{"compound": "SrCu2Al", "space_group": "P63/mmc, No. 194", "method": "DFT-PBEsol", "net magnetic moment μ [μB per atom]": 0.0}
{"compound": "Cd2Si3Se7S", "space_group": "Cm, No. 8", "method": "DFT (r2SCAN)", "net magnetic moment μ [μB per atom]": 0.0}
{"compound": "Ca2In2O5", "space_group": "Pnma, No. 62", "method": "DFT (r2SCAN)", "net magnetic moment μ [μB per atom]": 0.0}
{"compound": "PdGe2O6", "space_group": "Pbcn, No. 60", "method": "hybrid DFT (HSE06)", "net magnetic moment μ [μB per atom]": 0.0}
{"compound": "Rb2Hf3O6(O2)", "space_group": "C2/m, No. 12", "method": "hybrid DFT (HSE06)", "net magnetic moment μ [μB per atom]": 0.0}
{"compound": "AgAl5", "space_group": "R-3m, No. 166", "method": "revTPSS", "net magnetic moment μ [μB per atom]": 0.0}
{"compound": "Y5V2O12", "space_group": "P-1, No. 2", "method": "r²SCAN+U", "net magnetic moment μ [μB per atom]": 0.0}
{"compound": "ScInSe3", "space_group": "R3m", "method": "hybrid DFT (HSE06)", "net magnetic moment μ [μB per atom]": 0.0}
{"compound": "ScSbS3", "space_group": "R3c, No. 161", "method": "r²SCANh", "net magnetic moment μ [μB per atom]": 0.0}
{"compound": "NiPd3O4", "space_group": "Pmmm, No. 47", "method": "r²SCAN+U", "net magnetic moment μ [μB per atom]": 0.0}
{"compound": "potassium beta-alumina (KAl11O17)", "method": "DFT (r2SCAN)", "net magnetic moment μ [μB per atom]": 0.0}
{"compound": "Cu2CdTiSe4", "space_group": "I-42m, No. 121", "method": "hybrid DFT (HSE06)", "net magnetic moment μ [μB per atom]": 0.0}
{"compound": "Ge2Te3", "space_group": "R-3m, No. 166", "method": "r²SCAN+rVV10", "net magnetic moment μ [μB per atom]": 0.0}
{"compound": "NdB2C", "space_group": "P42/mbc, No. 135", "method": "DFT (r2SCAN)", "remark": "4f moments left out", "net magnetic moment μ [μB per atom]": 0.0}
{"compound": "Bi3Fe5O12", "space_group": "R3c, No. 161", "method": "r²SCAN+U", "net magnetic moment μ [μB per atom]": 0.0}
{"compound": "HgCd2ZnSe4", "space_group": "P-42m", "method": "r²SCAN+rVV10", "net magnetic moment μ [μB per atom]": 0.0}
{"compound": "LiMg5Sn5VN12", "space_group": "Pc, No. 7", "method": "DFT (r2SCAN)", "net magnetic moment μ [μB per atom]": 0.0}
{"compound": "Li2Ir", "space_group": "P6/mmm", "method": "DFT (r2SCAN)", "net magnetic moment μ [μB per atom]": 0.0}
{"compound": "Li2BiSbSe4", "space_group": "C2, No. 5", "method": "r²SCAN+rVV10", "net magnetic moment μ [μB per atom]": 0.0}
{"compound": "Ca5Si2N6", "space_group": "C2/m, No. 12", "method": "DFT-PBEsol", "net magnetic moment μ [μB per atom]": 0.0}
{"compound": "Ta9Mo2Tc9", "space_group": "Pmmm, No. 47", "method": "DFT (r2SCAN)", "net magnetic moment μ [μB per atom]": 0.0}
{"compound": "Ba7Hg2Zn4Hf4O21", "space_group": "I-4m2, No. 119", "method": "DFT (r2SCAN)", "net magnetic moment μ [μB per atom]": 0.0}
{"compound": "Au2SiTe3", "space_group": "Cmc21, No. 36", "method": "r²SCAN+rVV10", "net magnetic moment μ [μB per atom]": 0.0}
{"compound": "BaPTe3", "space_group": "P21/c, No. 14", "method": "DFT (r2SCAN)", "net magnetic moment μ [μB per atom]": 0.0}